DFT results

- CrHf2N3 in I4/mmm: MS-B86bl D(E) averaged from about 0.2 eV below to about 0.2 eV above E_F 0.306 states/eV per atom, spin polarisation in the vicinity of the Fermi level 12.20 %, highest spin magnetic moment among all atomic sites 2.845 μB
- Fe2Ti4As3, (010) surface slab, ~11 Å slab cut parallel to {10-10} of the hexagonal parent structure, with Hf occupying the outermost Ti sites: HSE06 D(E) averaged from about 0.2 eV below to about 0.2 eV above E_F 0.275 states/eV per atom, spin polarisation in the vicinity of the Fermi level -32.78 %, highest spin magnetic moment among all atomic sites 2.999 μB
- BaAu2GaAl in P4/nmm, (100) surface, 6.9 Å film: PBEsol (remark: doubtful) D(E) averaged from about 0.2 eV below to about 0.2 eV above E_F 0.610 states/eV per atom
- Au3Pd4Sc(100) slab in I4/mmm, d_slab = 10.2 Å: r²SCAN D(E) averaged from about 0.2 eV below to about 0.2 eV above E_F 0.267 states/eV per atom
- SrRhCoSi2 in I-4m2: r²SCAN D(E) averaged from about 0.2 eV below to about 0.2 eV above E_F 0.316 states/eV per atom
- ScGe2 (scandium digermanide) in Cmcm: HSE06 D(E) averaged from about 0.2 eV below to about 0.2 eV above E_F 0.322 states/eV per atom
- CuSc2Ge2(010) slab in C2/m, d_slab = 8.1 Å: vdW-DF3-opt1 D(E) averaged from about 0.2 eV below to about 0.2 eV above E_F 0.807 states/eV per atom
- SnInPt2Ba(010) slab in P21/m, d_slab = 9.3 Å: HSE06 D(E) averaged from about 0.2 eV below to about 0.2 eV above E_F 0.407 states/eV per atom